Task: estimate the HSE06 hybrid DFT result for hydrogen interstitial (H_i) in a-In-Al-Zn-O with In:Al:Zn = 3:1:2 (remark: a learned potential made the glass; not checked against measurements; in r2SCAN it would probably ionise first at some sites; a larger cell would probably lower r2SCAN's barrier at most sites).
Answer: standard deviation over sites of the lowest single-hop barrier (charge -1, from H on metal to a hydroxyl) 0.47 eV

Q: What does DD-PBE0 give for substitutional hydrogen on an oxygen site, H_O, in amorphous indium tin zinc oxide (In:Sn:Zn = 1:1:1) (remark: a learned potential made the glass; not checked against measurements; in r2SCAN it would probably ionise first at some sites)?
A: The standard deviation over sites of the lowest single-hop barrier (charge +1, from H on metal to a hydroxyl) is 0.35 eV and the standard deviation over sites of the lowest single-hop barrier (charge +1, H moves among the metals) is 0.49 eV.

Task: estimate the HISS result for a-In-Ga-O (In:Ga = 1:5) containing an O_i defect (remark: a learned potential made the glass; not checked against measurements; a lower hop is often missed).
Answer: standard deviation over sites of the lowest single-hop barrier (charge -2, the spare oxide ion moves on) 0.40 eV

Q: What does DD-PBE0 give for a-In-Sc-O (In:Sc = 5:1) containing an H_i defect (remark: a learned potential made the glass; not checked against measurements)?
A: The standard deviation over sites of the lowest single-hop barrier (charge +1, the proton moves to another O) is 0.26 eV.